triclinic AgH3F6 (P-1, #2) by r2SCAN → Eg (r2SCAN, no SOC) 0.89 eV
tetragonal ordered Sr0.75Ca0.25Se (P4/mmm, #123) by r2SCAN → Eg (r2SCAN, no SOC) 2.59 eV
tetragonal CsRb2TiF7 (P4/mbm, #127) by r2SCAN → Eg (r2SCAN, no SOC) 3.45 eV
Zn2InSbO6 (R3) by r2SCAN → Eg (r2SCAN, no SOC) 1.94 eV
NaCuP2O7 (Cc) by r2SCAN → Eg (r2SCAN, no SOC) 1.06 eV
triclinic CdAlCl4 (P-1, #2) by r2SCAN → Eg (r2SCAN, no SOC) 3.36 eV
triclinic C10H13ClN3O3P (P-1, #2) by r2SCAN → Eg (r2SCAN, no SOC) 3.40 eV
InSe2 (C2/m) by r2SCAN → Eg (r2SCAN, no SOC) 0.51 eV
monoclinic Ba2Ag2TeSe2 (C2/m, #12) by r2SCAN → Eg (r2SCAN, no SOC) 1.29 eV
trigonal K6Po2O (P-3m1, #164) by r2SCAN → Eg (r2SCAN, no SOC) 1.68 eV
CsTcF8 (P4/nmm) by r2SCAN → Eg (r2SCAN, no SOC) 1.24 eV
rhombohedral silver gallium oxide (AgGaO2) (R3m, #160) by r2SCAN → Eg (r2SCAN, no SOC) 0.86 eV; vs measured: AgGaO2 (α, R-3m): band gap 2.4 eV